DFT results

crystal, space group, case, functional, calculated E_LUMO − E_HOMO [eV]
SnSi7, Pmm2, "As substituting for Si (site 4 of 7), 1 in 28", DFT-r2SCAN, 0.000